Calculations on a Pb_Si center in La₂AlSi [Pmc2₁] (1/8 substitution) with r2SCAN+SOC (remark: doubtful: it includes the strain energy of another functional's geometry) yield a substitution energy E_sub of 0.20 eV.

Calculations on a Fe₃Sn(10-10) slab [P6₃/mmc] (slab thickness = 4.6 Å) with DFT (r2SCAN) yield a net spin moment of 1.98 μB/atom.

Calculations on an Au_Cu center (site 1 of 3) in Ca₂Cu₄Ga₃Si [P-4m2] (with 12.5% gold) with SOGGA yield an electronic density of states near the Fermi level (within about 0.4 eV) of 0.407 states/eV per atom.

With DFT-PBEsol, we obtain for a BeZnS₂(11-20) slab [Cm] (slab thickness = 7.2 Å) a surface energy σ of 0.53 J m⁻².

Calculations on Fe₄Co₃PtNi₂ [Amm2] with DFT-PBEsol yield a net spin moment of 1.65 μB/atom.

With rMS-RPBEl, we obtain for Zr3Ti2Al3 [C2] (remark: doubtful: it includes the strain energy of another functional's geometry) a formation enthalpy of -0.31 eV atom⁻¹.

Calculations on the (100) surface of Ba2Cu2O3 [C2/m] (12.9 Å film) with rVV10 (remark: doubtful: it includes the strain energy of another functional's geometry) yield a surface energy σ of 0.66 J m⁻².

With hybrid DFT (HSE06), we obtain for a Mg₃TiNi₄(110) slab [P4/mmm] (slab thickness = 6.3 Å) (remark: doubtful: it includes the strain energy of another functional's geometry) a surface energy σ of 1.46 J m⁻².

Calculations on an Y₂Pd₂Au(100) slab [P4/mbm] (slab thickness = 7.4 Å) with rMS-RPBEl (remark: doubtful) yield an electronic density of states near the Fermi level (within about 0.2 eV) of 0.485 states/eV per atom.

With r2SCAN+SOC, we obtain for a Li_Zn center in HfIr₂Zn [Fm-3m] (1/8 substitution) a substitution energy E_sub of 0.12 eV.

With PET-OMat-S (machine-learned potential), we obtain for Ge substituting for Si (next to 4 Mo, 1 Si and 4 Ti) in Ti2Mo3Si4 [P21/c] (1 in 16) a substitution energy E_sub of 0.55 eV.

With AM05, we obtain for a PdZn₅(010) slab [Cmmm] (slab thickness = 5.8 Å) (remark: doubtful: it includes the strain energy of another functional's geometry) a surface energy σ of 1.84 J m⁻².